According to PET-OMat-S (machine-learned potential), Sn₂Au₃Ni₃ (Pm) has a bulk elastic modulus of 124 GPa.
At the PBEsol level, boron nitride (BN) (F4̄3m) shows an a-axis lattice constant of 3.604 Å, a mass per unit volume of 3.520 g/cc, an average nearest-neighbor distance of 1.561 Å, a distance from boron to the closest atom in its first coordination shell of 1.561 Å and a longest center-to-vertex distance in the B coordination polyhedron of 1.561 Å. As measured, BN (F-43m) has a = 3.615 Å (zincblende, 298 K) and a density of 3.48 g/cm³ (cubic, zincblende, theoretical density).